Formula  Space group  Case  Functional  Remark  Result
TiSn2S4Se2  Cm  Cl substituting for Se (next to 1 Sn and 2 Ti), 16.7% Cl  PBE+D3(BJ)  -  lattice parameter a 13.19 Å; unit-cell parameter b 3.622 Å; c-axis length 8.740 Å; ⟨d⟩ from the doped site to its 3 NNs 2.697 Å; relative change in mean atomic volume 0.543 %
ordered In₀.₅Ga₀.₅S₀.₅Se₀.₅  P3m1  sheet, 1 layer  PBE+D3(BJ)  -  E_f -0.50 eV/atom
(001) monoclinic silver carbonate surface  -  9.8 Å film  r²SCAN  -  VBM depth below vacuum 6.40 eV
ordered ZnSe₀.₆Te₀.₄  Imm2  -  PET-MAD-S 1.6 (machine-learned potential)  -  bulk modulus B 54 GPa
TiW₂ intermetallic  P3̄m1  (0001) facet, 8.2 Å film  LDA  -  calculated bandgap 0.00 eV
ordered In₀.₅Ga₀.₅S  -  sheet  PW91  doubtful  electron affinity χ 4.18 eV
LiSrSbS₃  P2₁/c  Ni dopant on a Li site (Ni_{Li}), 1 in 4  GGA-PBE  -  substitution energy 2.63 eV
indium gallium aluminum arsenide (InGaAlAs₃)  P3m1  (112̄0) facet, 6.2 Å film  GGA-PBEsol  -  VBM depth below vacuum 5.13 eV